Simulation summary

(NH4)2S2O5 [Pnma] was studied in HSE06, where its calculated least direct gap equals 4.99 eV and its calculated band gap with spin-orbit coupling equals 4.99 eV. Within r2SCAN+rVV10, monoclinic UPb$_{3}$Li$_{2}$Se$_{6}$ [C2/m] is found to have a calculated least direct gap of 0.91 eV and a calculated band gap with spin-orbit coupling of 0.67 eV. InCrS3 [Cmc21] was studied in HSE06, where its calculated least direct gap equals 2.28 eV. Within HSE06, In3O3(PO4) [R3m] is found to have a calculated least direct gap of 3.85 eV and a calculated band gap with spin-orbit coupling of 3.84 eV. trigonal La$_{6}$Ge$_{2}$RuS$_{14}$ [P3] was studied in HSE06, where its calculated least direct gap equals 2.21 eV and its calculated band gap with spin-orbit coupling equals 2.20 eV. Within HSE06, Fe5Cr(PO4)6 [R3] is found to have a calculated least direct gap of 2.51 eV. Within HSE06, orthorhombic Cu$_{5}$PSe$_{4}$Cl$_{2}$ [Amm2] is found to have a calculated least direct gap of 1.87 eV and a calculated band gap with spin-orbit coupling of 1.84 eV. hexagonal Fe$_{3}$BO$_{3}$F$_{3}$ [P6$_{3}$/m] was studied in HSE06, where its calculated least direct gap equals 3.88 eV. Within HSE06, Ag4MgMo2Te8O24 [P1] is found to have a calculated least direct gap of 2.50 eV. Within HSE06, monoclinic PuLaK$_{2}$Se$_{4}$ [P2/m] is found to have a calculated least direct gap of 2.15 eV. triclinic C$_{28}$H$_{18}$N$_{6}$ [P$\bar{1}$] was studied in HSE06, where its calculated least direct gap equals 0.59 eV, its calculated band gap with spin-orbit coupling equals 0.59 eV and its calculated least direct gap with spin-orbit coupling equals 0.59 eV. Within HSE06, trigonal VTiBa$_{2}$S$_{6}$ [P$\bar{3}$m1] is found to have a calculated least direct gap of 1.03 eV.